First-principles data

Se substituting for Te in Ag2ZnSnS3Te in P1 (1 in 4) was studied in DFT (r2SCAN), where its length of lattice vector a equals 5.631 Å, its unit-cell edge length b equals 5.633 Å, its lattice constant c equals 7.328 Å, its mean dopant-site bond length (CN = 4) equals 2.626 Å and its atomic volume change ΔΩ/Ω<sub>0</sub> equals -1.180 %.